{"formula": "m-HfO2", "case": "Y-Zr pair (Y(Hf)–Zr(Hf)), charge +1, spin 1, about C1 symmetry, nucleus: O with 3 Hf at 2.06 to 2.16 Å, 2.6 Å from the atom with the most spin", "xc": "r2SCAN on HSE06 geometries", "remark": "in a test radical the isotropic part was over 25% off the all-electron value", "isotropic ¹⁷O HFCC [MHz]": -10.7, "anisotropic ¹⁷O hyperfine coupling constant b (A∥ = a + 2b) [MHz]": -9.55}
{"formula": "theta-Al2O3", "sg": "C2/m", "case": "N on O's site next to a vacancy of Al, charge -2, spin 1, on the Al site with 4 O at a mean 1.77 Å and the O site with 3 Al at a mean 1.83 Å, about Cs symmetry, nucleus: O with 3 Al at 1.76 to 1.85 Å, 2.7 Å from the atom with the most spin, mean of 2 alike", "xc": "DD-PBE0 on HSE06 geometries", "isotropic ¹⁷O HFCC [MHz]": -5.39, "anisotropic ¹⁷O hyperfine coupling constant b (A∥ = a + 2b) [MHz]": -2.05, "oxygen-17 quadrupole coupling constant (QCC) [MHz]": 4.09, "N↑ − N↓ in the atom's Voronoi cell [electrons]": 0.020}